Calculated properties

According to r2SCAN-L, ordered Sn₀.₁Si₀.₉ in Imm2 (remark: doubtful: it includes the strain energy of another functional's geometry) has a formation enthalpy of 0.05 eV/atom.

According to SevenNet-l3i5 (machine-learned potential), HfNbGaC in P-3m1 has a formation enthalpy of -0.66 eV/atom.